r2SCAN predicts that cleavage on the (100) plane of SiO2 in P42/mnm (rutile-type structure, cut between atomic planes 0.47 Å apart, with O outermost on both sides) has a traction (at a rigid opening of 1.4 Å) of 12.1 GPa, a traction (at a rigid opening of 1.9 Å) of 5.29 GPa, a traction (at a rigid opening of 2.6 Å) of 1.95 GPa and a traction (at a rigid opening of 3.6 Å) of 0.48 GPa.
HSE06 predicts that a H–N defect pair (H_i–N_O) in magnesia (MgO) (charge -1, spin 1/2, about Cs symmetry, nucleus: Mg with 1 H at 1.85 Å, 1 N at 2.03 Å and 5 O at 2.09 to 2.26 Å, 1.85 Å from the atom with the most spin) (remark: this charge is never the stable one) has a quadrupole coupling eQVzz/h of ²⁵Mg of -10.0 MHz, a field-gradient asymmetry η of 0.14, a net spin on the atom (in its Voronoi cell) of 0.000 electrons, a net p spin on the atom (in its PAW sphere) of 0.001 electrons and a net d spin on the atom (in its PAW sphere) of 0.002 electrons.
rev-vdW-DF2 gives the dissociation of adsorbed CH3OH to adsorbed CH2OH and H on Ir(111) with 1.9 preadsorbed acetylacetonate ligands per nm² (1.61 nm² cell, acac: acetylacetonate) (remark: not checked against measurements) a reaction energy (each species adsorbed separately) of -0.14 eV.
LAK on r²SCAN geometries gives a Zn atom (bonded to 4 O; 3.40 Å from the defect) at interstitial H (charge -1; as a hydroxyl; nearest metals Ga at 2.5 Å, Zn at 2.6 Å, Zn at 2.6 Å, Zn at 2.9 Å and Ga at 2.9 Å) in a-In–Ga–Zn–O with cation ratio In:Ga:Zn = 1:1:4 (remark: such values missed their lab check; a learned potential made the glass; it may ionize in a larger cell; metals trap two of the electrons, and in HSE06 such forms are almost never as stable as charge +1) a quadrupole coupling C_Q of ⁶⁷Zn of -13.7 MHz.
harmonic transition-state theory on optB88-vdW//rev-vdW-DF2 gives the reaction Ti(cyclo[CCHCHCHCH])* → Ti* + cyclo[CCHCHCHCH]* on Si/Ti-terminated C54-TiSi2(131) (axes a < b < c) (remark: the same calculation in rev-vdW-DF2 missed its lab check on barriers; DFT didn't follow the whole path) a log10 of the forward rate constant in s⁻¹ (200 °C) of -5.3, a log10 of the forward rate constant in s⁻¹ (300 °C) of -2.0, a log10 of the forward rate constant in s⁻¹ (400 °C) of 0.3 and a log10 of the backward rate constant in s⁻¹ (300 °C, per site at unit coverages) of 2.3.
PBEsol on HSE06 geometries predicts that a H–Ti defect pair (H_i–Ti_Hf) in hafnon (hafnium orthosilicate) (charge 0, spin 1/2, about C1 symmetry) has a net spin on all the H atoms of 0.01 electrons, a net spin on all the Hf atoms of 0.01 electrons, a net spin on all the O atoms of 0.08 electrons, a net spin on all the Si atoms of 0.01 electrons and a net spin on all the Ti atoms of 0.89 electrons.
PBEsol ΔSCF on r²SCAN+rVV10 geometries predicts that a surface Zn atom (bonded to 4 O; 1.2 Å below the adsorbate-free surface's top heavy atom; one of 4 alike) beside reacted Si2Cl6 (split into Cl5Si2 (on O) and Cl (on Zn)) on hydroxylated wurtzite ZnO(0001), with 5.6 bridging OH per nm² (coverage 0.92 per nm²) (remark: its lab check passed, but had no case like this; the slab has an unscreened polarization field; the slab's own field lowers the top's lines by roughly 0.2 eV against the substrate's; other products may be lower) has a core-level Zn 2p3/2 binding-energy shift (relative to the substrate's own line) of 0.32 eV.
PBEsol predicts that a single Co atom adsorbed on a pseudomorphic Nb bilayer on Ta(110) (remark: the same calculation in r2SCAN+rVV10 missed its lab check on metal adatoms; functionals disagree on its spin; the added element's arrangement is assumed) has an adsorption energy from the free atom (negative if bound) of -5.101 eV.
ωB97M-V//ωB97X-D3(BJ) gives the gas-phase dissociation MnCp(CO)2(OH2)⁺ → Mn(CO)2(OH2)⁺ + Cp (remark: not checked against measurements; the double hybrid and the other functionals disagree) a dissociation energy at 0 K of 3.08 eV.
r2SCAN predicts that a Zn atom (bonded to 4 O; 3.90 Å from the defect) at two interstitial H from a split H2 (charge 0; as one H on metal and a hydroxyl; the metals nearest to either H are Zn at 1.8 Å, In at 2.0 Å, Zn at 2.5 Å, In at 2.6 Å and In at 2.6 Å) in amorphous indium zinc oxide with an atomic In:Zn ratio of 2:1 (remark: such values missed their lab check; a learned potential made the glass) has a quadrupole coupling C_Q of ⁶⁷Zn of -18.4 MHz and a field-gradient asymmetry η of 0.64.
RPBE gives P substituting for Mo at the coincidence interface of tetragonal MoSi2(110) with O-terminated α-quartz SiO2(0001) (one solute atom per 1.59 nm², matched at 9:7 surface cells, rotated by 19°, SiO2 strained by 4.4% and 4%) (remark: not checked against measurements; an idealized interface, with no sites tried inside the SiO2; the partner has distorted) a segregation energy from a substitutional site in bulk MoSi2 (negative if bound) (most stable site) of -6.05 eV.
r2SCAN predicts that Tc on Ge's site in diamond-cubic Ge in Fd-3m (in its lowest form at each charge) has a relaxation volume (charge -1, Fermi level at the valence band top) of -1.2 Å³, a relaxation volume (charge -1, Fermi level at the conduction band bottom) of -8.6 Å³, a slope of the formation energy with tensile biaxial strain in the (001) plane (charge -1, Fermi level at the valence band top) of 7 meV/% and a slope of the formation energy with tensile strain under uniaxial stress along [110] (charge -1, Fermi level at the valence band top) of 3 meV/%.
r²SCAN+rVV10 predicts that a HfO2(001) thin-film capacitor (monoclinic P21/c phase, Pt(110) electrodes, short-circuited) (8 cation planes thick, clamped to the polar phase's lattice, twofold axis a along the polar phase's long axis, fcc Pt strained to fit the film, abrupt single-domain model, at the wider of its two interfaces) (remark: not checked against measurements; the electrode is strained by up to 6.2%; an electrode reconstructed) has an areal density of contacts from the film's O to the electrode's Pt of 7.6 per nm², a shortest length of contacts from the film's O to the electrode's Pt of 2.06 Å, a mean length of contacts from the film's O to the electrode's Pt of 2.13 Å, an areal density of contacts from the film's Hf to the electrode's Pt of 19.1 per nm², a shortest length of contacts from the film's Hf to the electrode's Pt of 2.66 Å and a mean length of contacts from the film's Hf to the electrode's Pt of 3.19 Å.
LDA on PBEsol geometries predicts that amorphous Ru72Al18O10 (melt-quenched) (remark: its elements have begun to separate, so it may depend on the cell's size; a learned potential made the glass) has a density of states at the Fermi level of 0.82 states/(eV atom).
LAK on r²SCAN geometries predicts that an O atom (bonded to 2 In and 1 Ga at 1.86 to 2.20 Å) in amorphous In-Ga-Zn oxide (In:Ga:Zn = 2:3:1) (defect-free, quenched sample 4) (remark: such values missed their lab check; a learned potential made the glass) has a quadrupole coupling C_Q of ¹⁷O of 4.70 MHz.
binary-encounter-Bethe (BEB) theory on G0W0 levels//ωB97X-D3(BJ) gives gaseous GaFI (name: fluoroiodogallium) (remark: not checked against measurements) an electron-impact ionization rate coefficient (Maxwellian electrons, kT = 2 eV) of 3.9e-16 m³/s, an electron-impact ionization rate coefficient (Maxwellian electrons, kT = 3 eV) of 2.9e-15 m³/s, an electron-impact ionization rate coefficient (Maxwellian electrons, kT = 5 eV) of 1.7e-14 m³/s and an electron-impact ionization rate coefficient (Maxwellian electrons, kT = 10 eV) of 7.5e-14 m³/s.
HSE06 gives a Si dangling bond (backed by three Si, a model of the Pb1 centre) with added S near the interface of (001) silicon with a Si4O5N2 overlayer (1.1 Å into the Si from interface 2) (remark: one site in one model; the site was built around H, so may be tight; a lower structure may be missing; the passivant also bonds to other atoms; not checked against measurements) a passivation reaction energy (negative if exothermic) exchanging atoms with orthorhombic S8 (Fermi level at mid-gap of Si) of 0.29 eV and a passivation reaction energy (negative if exothermic) from H2S, releasing H2 (Fermi level at mid-gap of Si) of 0.71 eV.
PBEsol ΔSCF on r²SCAN+rVV10 geometries gives a surface Al atom (bonded to 4 O; 2.4 Å below the adsorbate-free surface's top heavy atom) beside reacted ZrCl4 (split into Cl3Zr (on Al and O) and Cl (on Al)) on pristine surface of amorphous Al2O3 (coverage 0.90 per nm²) (remark: its lab check passed, but had no case like this; one small patch, and a learned potential made the glass; its calibration, in a metal, may not carry over; other products may be lower) a core-level Al 2p3/2 binding energy (from the vacuum level of the adsorbate-free surface, calibrated to one measured line) of 80.18 eV.
LAK ΔSCF on r²SCAN geometries gives a Zn atom (neighbours O at 1.92, 1.94 and 2.03 Å; H at 1.77 Å; nearest metal Zn at 2.73 Å; 1.77 Å from the defect) at an O vacancy holding one H (charge +1; as H on metal; the missing O was bonded to 1 In and 3 Zn; nearest metals Zn at 2.0 Å, In at 2.2 Å, Zn at 2.3 Å, In at 3.0 Å and Zn at 3.1 Å) in amorphous indium zinc oxide with an atomic In:Zn ratio of 1:1 (remark: not checked against measurements; a learned potential made the glass; includes a lasting rearrangement of the glass; without the cell's charged background, about 0.2 eV higher per unit of positive charge) a core-level Zn 2p binding-energy shift (relative to its element's mean in the defect-free film) of 0.17 eV.
LAK on r²SCAN geometries gives an O atom (bonded to 4 In; 3.29 Å from the defect) at an O vacancy with one H 2.8 Å away (charge -1; as H on metal; the missing O was bonded to 4 In; the metals nearest to the vacant site are In at 1.8 Å, In at 2.1 Å, In at 2.1 Å, In at 2.6 Å and In at 3.7 Å) in amorphous-phase In2O3 (remark: such values missed their lab check; a learned potential made the glass; it may ionize in a larger cell; metals trap two of the electrons, and in HSE06 such forms are almost never as stable as charge +1; the sign means little, as η is near 1) a quadrupole coupling C_Q of ¹⁷O of -2.46 MHz.
ωB97X-D3(BJ) gives the gas-phase oxidative addition Rh(C2H4)2(acac) + HF → RhH(C2H4)2(acac)F (acac: acetylacetonate) a F-H distance (broken bond, in the product) of 2.47 Å, a F-H Mayer bond order (broken bond, in the product) of 0.00, a Rh-F distance (new bond in the product) of 1.95 Å, a Rh-F Mayer bond order (new bond in the product) of 0.69, a Rh-H distance (new bond in the product) of 1.54 Å and a Rh-H Mayer bond order (new bond in the product) of 0.74.
r2SCAN predicts that an In atom (with a share of the trapped electrons; neighbours O at 2.07, 2.18, 2.34 and 2.47 Å; nearest metal Ga at 2.64 Å; 1.81 Å from the defect) at an O vacancy (charge 0; the missing O was bonded to 1 In, 1 Ga and 1 Zn; nearest metals Ga at 1.5 Å, In at 1.8 Å, Zn at 2.5 Å, Ga at 3.3 Å and Ga at 3.5 Å) in a-In–Ga–Zn–O with cation ratio In:Ga:Zn = 1:4:1 (remark: a learned potential made the glass) has a gain of s electrons in the atom's sphere (relative to the same atom without the defect) of 0.14.
HSE06//r²SCAN+rVV10 gives the removal of one surface atom as Si(g) on N-covered Si(100) at 6.8 N atoms/nm², starting from the clean p(2×2) buckled-dimer surface (1.18 nm² cell) (remark: not checked against measurements; a rebuilt layer, which a real surface needn't reach; an upper bound) a removal energy (at the easiest site found, with any ligands taken from the surface) of 4.92 eV.
r2SCAN gives vacancy-mediated migration of Os in tantalum mononitride (TaN) in P-6m2 (on N's site, paired with a vacancy of N) a Bader charge of Os (in the lowest state) of -1.64 e, a magnetic moment of Os (in the lowest state) of 0 μB, a relaxation volume (in the lowest state) of 17.4 Å³, a shortest Os-N distance (in the lowest state) of 2.24 Å and a shortest Os-Ta distance (in the lowest state) of 2.29 Å.
r²SCAN+rVV10 gives the ligand transfer F* + Al(CH3)3 → CH3* + AlF(CH3)2, which hands CH3 to a top Mg atom (originally bonded to 5 F; already with 1 CH3 in place of as many F) on (110)-oriented MgF2 surface (1.58 nm² cell) (remark: the product has a lower form) a length of the new C-Mg bond in the product of 2.33 Å.
PBEsol predicts that a vacancy–C defect pair (V_Al–C_i) in Al3Zr4 in P6/mmm (in a hole beside the vacant site) (remark: not checked against measurements) has a formation energy relative to that of off-center C on Al's site of 0.03 eV, a formation energy relative to that of C's most stable site (extreme Zr-rich limit, where a native defect costs no energy) of 0.69 eV, a formation energy relative to that of C's most stable site (extreme Al-rich limit, where a native defect costs no energy) of 2.28 eV and a formation energy relative to that of C's most stable site (chemical potentials midway between their two extremes) of 1.49 eV.
r²SCAN+rVV10 gives non-polar orthorhombic (Pbcn) HfO2 with S on 3.12% of the anion sites (stress-free, Hf32O62S2 cell) (remark: not checked against measurements) a shortest edge of the pseudocubic cell of 4.949 Å, a middle edge of the pseudocubic cell of 5.224 Å and a longest edge of the pseudocubic cell of 5.720 Å.
r2SCAN gives a Ga atom (neighbours O at 1.84, 1.85 and 1.86 Å; H at 1.62 Å; nearest metal Zn at 3.02 Å; 1.62 Å from the defect) at an O vacancy holding two H (charge +2; as one H on metal and a hydroxyl; the missing O was bonded to 2 Ga and 1 Zn; nearest metals Ga at 1.7 Å, Zn at 2.0 Å, Ga at 2.9 Å, Zn at 3.0 Å and Ga at 3.3 Å) in amorphous gallium zinc oxide with an atomic Ga:Zn ratio of 1:5 (remark: such values missed their lab check; a learned potential made the glass) a quadrupole coupling C_Q of ⁷¹Ga of 7.9 MHz and a field-gradient asymmetry η of 0.66.
PBEsol ΔSCF on HSE06+D3(BJ) geometries gives an O atom (bonded to 3 Hf at 1.99 to 2.18 Å; 3.2 Å from the defect's centre; 6.3 Å into the amorphous HfO2 from the other interface) at an O vacancy (charge +2; 6.4 Å into the amorphous HfO2 from the interface) in a stack of HfO2 (amorphous) on WSe2 (monolayer) (remark: atoms' shifts narrowly missed their lab check; one small model of the interface; includes a wider rearrangement of the stack; an unsure alignment; atoms move off their sites; the defect has rebonded away from its first site) a core-level O 1s binding-energy shift (relative to the same atom without the defect) of 0.48 eV, an initial-state part of the O 1s shift (relative to the same atom without the defect) of 0.46 eV and a final-state (screening) part of the O 1s shift (relative to the same atom without the defect) of 0.02 eV.
r²SCAN+rVV10 predicts that an interfacial O vacancy in the SiO2/Si(001) model 3 (0.9 Å into the Si from interface 1, total charge 0, reaction: Si-Si + H2O → Si-OH + H-Si) (remark: one path at one site in one model; the bonds that change differ from those named; the reactants have a lower arrangement; not checked against measurements) has a forward barrier of 0.34 eV and a reaction energy (final less initial state) of -1.09 eV.
r²SCAN ΔSCF on r²SCAN+rVV10 geometries predicts that a C atom (in a molecule with no bond to the surface; bonded to 3 H and Ga; C-Ga 1.92 Å) of intact adsorbed GaMe3 on bare (10-10) β-Si3N4 (coverage 0.76 per nm²) (remark: its lab check passed, but had no case like this; partly dissociated, with a bond stretched by over 18%; at best metastable, as a reacted form is lower; less sure, as electrons probably drifted into a level that the hole pulls down; a charge-transfer final state, so the main line may lie higher) has a core-level C 1s binding energy (from the vacuum level of the adsorbate-free surface, calibrated to one measured line) of 291.72 eV.
r2SCAN gives vacancy-mediated migration of Pd in Al3Ru2 in I4/mmm (starting from Pd on Al's site and a vacancy of Al, whose lowest pair has Pd moved to Ru's site, rich limits set by the pure elements or spontaneous vacancies, ignoring other compounds) (remark: this method missed its lab check; an upper bound; diffusion in real samples may be far faster) an activation energy of diffusion with equilibrium vacancies (Ru-rich) of 2.86 eV and an activation energy of diffusion with equilibrium vacancies (Al-rich) of 4.14 eV.